Computed values

Within SCAN, a nanosheet of triclinic Bi3Sb3S4Te5 (#1) (1L) (remark: doubtful) is found to have an ionization potential (IP) of 5.31 eV.
The (010) surface plane of monoclinic CdSbO2Cl (#11) (8.0 Å thin film) was studied in LDA, where its ionization potential (IP) equals 6.15 eV.
Within r2SCAN, the (110) surface plane of monoclinic Bi2Si2O7 (#12) (5.6 Å thin film) is found to have an ionization potential (IP) of 6.50 eV.
A nanosheet of rhombohedral Sb2SSe2 (#160) (1L) was studied in HSE06+D3 (remark: doubtful), where its ionization potential (IP) equals 6.16 eV.
The (001) surface plane of tetragonal Rb3Cd2Cl7 (#139) (13.1 Å thin film) was studied in vdW-DF3-opt1, where its ionization potential (IP) equals 6.09 eV.
The (010) surface plane of monoclinic YHOS (#11) (7.7 Å thin film) was studied in r²SCAN+D3(BJ)-ATM, where its ionization potential (IP) equals 5.19 eV.
Within r2SCAN, a sheet of Ga2Te5 is found to have an ionization potential (IP) of 5.18 eV.
The (010) surface plane of monoclinic ordered In0.6Al0.4P0.6Sb0.4 (#8) (6.3 Å thin film) was studied in PBEsol+D3(BJ), where its ionization potential (IP) equals 5.07 eV.
Within HISS, the (100) surface of Cu2MnSiS4 (I-42m) (5.3 Å film) is found to have an ionization potential (IP) of 6.48 eV.
A (11-20) surface slab of SrIn2SnO6 (~11 Å thick, indexed on the ordered crystal's axes, outermost O replaced by Se) was studied in WC, where its ionization potential (IP) equals 6.21 eV.
Within HISS, the (11-20) surface of Cd3ZnS3Te (P3m1) (6.2 Å film) is found to have an ionization potential (IP) of 6.44 eV.
Within r2SCAN, a nanosheet of InSb3Se4Te2 (remark: doubtful) is found to have an ionization potential (IP) of 5.70 eV.
The (010) surface plane of monoclinic Rb2In2As2O (#12) (8.6 Å thin film) was studied in r2SCAN, where its ionization potential (IP) equals 4.05 eV.
The (0001) surface of Li3As (P63/mmc) (3.9 Å film) was studied in rev-vdW-DF2, where its ionization potential (IP) equals 3.03 eV.
The (11-20) surface plane of trigonal Ge3Si2C (#156) (9.2 Å thin film) was studied in GAM, where its ionization potential (IP) equals 4.35 eV.
Within HSE06, a (100) surface slab of MgSnN2 (approximately 9 Å in thickness, {10-10}-oriented in the parent hexagonal frame, silicon in place of the outermost tin) is found to have an ionization potential (IP) of 5.55 eV.